Computed values

formula & space group & case & theory & remark & result \\
\hline
C12H4Cl4S4 & P21/c & - & HSE06+D3(BJ) & doubtful & directionally averaged hole effective mass (harmonic mean) 5.057 m_e \\
PbLaZnNbO$_6$ & R3 & - & MACE-MPA-0 (machine-learned potential) & - & VRH shear modulus G 34.06 GPa; VRH Young's modulus 91.13 GPa; VRH Poisson's ratio 0.338; longitudinal sound velocity v$_l$ (polycrystalline) 4.375 km/s; shear sound speed (polycrystalline) 2.166 km/s; Debye temperature from elastic constants 302.3 K \\
NiAuCu$_2$In$_8$ & I4/mmm & - & DFT-HSE06 & - & frequency of the lowest Γ-point optical mode (negative values denote imaginary frequencies) 65.59 1/cm \\
C2H8IN & C2/m & at 1.5 GPa & PET-OMAD-S+D3(BJ) (machine-learned potential) & doubtful: it relaxed to a cell whose proportions differ from the given one's by over 8% & average volume per atom 9 Å³/atom \\
RuSbP & Pmn2$_1$ & - & SevenNet-l3i5 (machine-learned potential) & - & formation energy from the elements -0.4 eV atom⁻¹ \\
Ca$_8$Ir & Fm$\bar{3}$m & - & DFT-HSE06 & doubtful & DOS near E$_F$ (about ±0.2 eV) 0.568 states/eV per atom \\
TaTiCo$_3$Cu & R3m & - & SOGGA11 & - & DOS near E$_F$ (about ±0.2 eV) 1.424 states/eV per atom \\
HgSnS & P3m1 & - & HSEsol & - & calculated minimum direct band gap 1.089 eV \\
Re5Fe & Cmmm & on the lattice of Mn5Fe & PET-OMat-S (machine-learned potential) & - & bulk modulus B$_0$ 952 GPa \\
GaNbO4 & P1 & P1 order with 65% unlike pairs & DFT-HSE06 & doubtful: it includes the strain energy of another functional's geometry & energy relative to the C2/m ordering 57.00 meV per atom \\
MnCo5Ga2 & I4/mmm & +2% biaxial strain in the (110) plane, other dimensions held & DFT-r2SCAN & - & net spin moment 1.3 Bohr magnetons per atom \\
Cd4ZnSe5 & I-4 & - & DFT (LDA) & doubtful: it includes the strain energy of another functional's geometry & formation energy from the elements -0.5 eV atom⁻¹ \\
MgHf$_2$Ni$_9$ & P4/mmm & +1.6% biaxial strain parallel to (001) & DFT-PBEsol & doubtful & total energy per atom referenced to zero strain 4.677 meV per atom \\
Co$_3$Cu$_3$Sn$_2$ & Amm2 & - & PET-OMat-S (machine-learned potential) & - & bulk modulus B$_0$ 131 GPa \\
gamma-Li$_3$PO$_4$ & - & +1% biaxial strain parallel to (010) & DFT-r2SCAN & - & frequency of the lowest Γ-point optical mode (negative values denote imaginary frequencies) 91.71 1/cm \\
tetragonal tungsten bronze K$_2$LaNb$_5$O$_{15}$ & P4/mbm & -3.6% biaxial strain parallel to (001) & DFT-PBEsol & - & average volume per atom 13 Å³/atom \\
Pb$_3$Be$_3$S$_2$Se$_4$ & Cm & under uniaxial strain of +1.5% in the [010] direction & PBEsol+D3(BJ) & - & CBM effective mass 0.59 m_e \\
C10H6As4Te4 & Fmmm & - & r2SCAN+D3(BJ)-ATM & - & CBM effective mass 0.75 m_e \\
SrNiMnGe$_2$ & I$\bar{4}$m2 & - & GAM & - & net spin moment 0.7 Bohr magnetons per atom \\
ZnLa$_2$PbO$_6$ & R$\bar{3}$ & - & DFT-HSE06 & - & average volume per atom 14 Å³/atom \\
TaW2Ag & Fm-3m & - & DFT-r2SCAN & - & DOS near E$_F$ (about ±0.2 eV) 0.839 states/eV per atom \\
Mo$_2$GaC MAX phase & - & under uniaxial strain of -2.4% in the [0001] direction & MS0 & - & DOS near E$_F$ (about ±0.2 eV) 0.519 states/eV per atom; total energy per atom referenced to zero strain 1.462 meV per atom; tension-positive uniaxial stress -3.991 GPa \\
Hf$_2$Al$_2$NbN$_5$ & R$\bar{3}$m & - & PET-OMat-S (machine-learned potential) & - & C44 146.7 GPa; VRH Poisson's ratio 0.283; longitudinal sound velocity v$_l$ (polycrystalline) 6.646 km/s; shear sound speed (polycrystalline) 3.657 km/s; Debye temperature from elastic constants 556.1 K \\
MgPt$_2$Al & P4/mmm & - & WC & - & calculated band gap 0.0 eV \\